| crystal | symmetry | system | functional | remark | result |
|---|---|---|---|---|---|
| TiVC2 | I4_1/amd | H interstitial | r2SCAN meta-GGA | - | Eb of one added H atom -1.45 eV; relaxation volume of one H interstitial 3.5 Å3; change in total cell magnetisation on addition of one hydrogen atom 0.00 Bohr magnetons |
| Nb5C2 | C2/c | H interstitial | r2SCAN meta-GGA | - | Eb of one added H atom 0.72 eV; relaxation volume of one H interstitial 1.0 Å3; change in total cell magnetisation on addition of one hydrogen atom 0.00 Bohr magnetons |
| Pd3In7 | Im-3m | interstitial H | r2SCAN meta-GGA | - | Eb of one added H atom -0.64 eV; relaxation volume of one H interstitial 4.8 Å3; change in total cell magnetisation on addition of one hydrogen atom 0.00 Bohr magnetons |
| ScZr2VN4 | I4/mmm | H interstitial | r2SCAN meta-GGA | - | Eb of one added H atom -1.82 eV; relaxation volume of one H interstitial 3.5 Å3; change in total cell magnetisation on addition of one hydrogen atom 0.22 Bohr magnetons |
| Ti6Nb21C26 | Fm-3m | interstitial H | r2SCAN meta-GGA | - | Eb of one added H atom 0.40 eV; relaxation volume of one H interstitial -0.1 Å3; change in total cell magnetisation on addition of one hydrogen atom 0.00 Bohr magnetons |
| Na2Pd9Hg | P4/mmm | H interstitial | r2SCAN meta-GGA | - | Eb of one added H atom 0.54 eV; relaxation volume of one H interstitial 2.8 Å3 |
| Lu2PtGe6 | C2/m | H interstitial | r2SCAN meta-GGA | in a cell of 18 atoms | Eb of one added H atom -0.47 eV; relaxation volume of one H interstitial 3.1 Å3 |
| PtCu2Be9 | P-4m2 | H interstitial | r2SCAN meta-GGA | - | Eb of one added H atom -1.02 eV; relaxation volume of one H interstitial 3.4 Å3; change in total cell magnetisation on addition of one hydrogen atom 0.00 Bohr magnetons |
| TaNbC2 | P6_3/mmc | H interstitial | r2SCAN meta-GGA | - | Eb of one added H atom -0.88 eV; relaxation volume of one H interstitial 2.2 Å3; change in total cell magnetisation on addition of one hydrogen atom 0.00 Bohr magnetons |
| Mo7TcGe8Si8 | I4mm | H interstitial | r2SCAN meta-GGA | - | Eb of one added H atom -1.21 eV; relaxation volume of one H interstitial 3.7 Å3; change in total cell magnetisation on addition of one hydrogen atom 0.00 Bohr magnetons |
| cubic Laves phase TaCo2 | - | H interstitial | r2SCAN meta-GGA | - | Eb of one added H atom -0.28 eV; relaxation volume of one H interstitial 3.3 Å3; change in total cell magnetisation on addition of one hydrogen atom 0.57 Bohr magnetons; drop in the cell's total magnetization with one H atom added -0.57 Bohr magnetons |
| Ca6Mg20In3 | R-3m | interstitial H | r2SCAN meta-GGA | - | Eb of one added H atom 0.53 eV; relaxation volume of one H interstitial -1.8 Å3; change in total cell magnetisation on addition of one hydrogen atom 0.00 Bohr magnetons |
| Sc12V8C19 | P2/m | interstitial H | r2SCAN meta-GGA | - | Eb of one added H atom 1.20 eV; relaxation volume of one H interstitial -1.0 Å3; change in total cell magnetisation on addition of one hydrogen atom 0.00 Bohr magnetons |
| Tm2ZrN3 | P-3m1 | H interstitial | r2SCAN meta-GGA | 4f moments left out | Eb of one added H atom -0.90 eV; relaxation volume of one H interstitial 3.4 Å3; change in total cell magnetisation on addition of one hydrogen atom 0.00 Bohr magnetons |
| WIr3 | Pmmn | H interstitial | r2SCAN meta-GGA | - | Eb of one added H atom -0.93 eV; relaxation volume of one H interstitial 2.7 Å3; change in total cell magnetisation on addition of one hydrogen atom 0.00 Bohr magnetons |
| Zr2N | P4_2/mnm | H interstitial | r2SCAN meta-GGA | - | Eb of one added H atom 0.63 eV; relaxation volume of one H interstitial -0.6 Å3; change in total cell magnetisation on addition of one hydrogen atom 0.00 Bohr magnetons |
| ScTaN2 | P6_3/mmc | H interstitial | r2SCAN meta-GGA | - | Eb of one added H atom -1.53 eV; relaxation volume of one H interstitial 2.8 Å3 |
| FeB | Cmcm | H interstitial | r2SCAN meta-GGA | - | Eb of one added H atom -1.46 eV; relaxation volume of one H interstitial 1.9 Å3; change in total cell magnetisation on addition of one hydrogen atom -0.59 Bohr magnetons; drop in the cell's total magnetization with one H atom added 0.59 Bohr magnetons |
| La3NdNi4 | P3m1 | H interstitial | r2SCAN meta-GGA | 4f moments left out | Eb of one added H atom 0.95 eV; relaxation volume of one H interstitial 0.9 Å3; change in total cell magnetisation on addition of one hydrogen atom -0.25 Bohr magnetons |
| TaGeSb | P4/nmm | H interstitial | revTPSS | in a cell of 12 atoms | Eb of one added H atom -1.31 eV; relaxation volume of one H interstitial 4.9 Å3 |
| MgPd2As | Pnma | interstitial H | r2SCAN meta-GGA | - | Eb of one added H atom -0.14 eV; relaxation volume of one H interstitial 2.5 Å3; change in total cell magnetisation on addition of one hydrogen atom 0.00 Bohr magnetons |
| Li3Ca9Nd3Mg34Zn9 | R3m | H interstitial | r2SCAN meta-GGA | 4f moments left out | Eb of one added H atom 1.10 eV; relaxation volume of one H interstitial 1.3 Å3; change in total cell magnetisation on addition of one hydrogen atom -1.1 Bohr magnetons |
| K3Co12Sn2As34 | C2/m | H interstitial | r2SCAN meta-GGA | - | Eb of one added H atom -1.00 eV; relaxation volume of one H interstitial 5.8 Å3; change in total cell magnetisation on addition of one hydrogen atom 1.23 Bohr magnetons |
| W7Mn5Zn2Si22 | P4/mmm | interstitial H | r2SCAN meta-GGA | - | Eb of one added H atom -0.74 eV; relaxation volume of one H interstitial 3.4 Å3; change in total cell magnetisation on addition of one hydrogen atom 2.01 Bohr magnetons |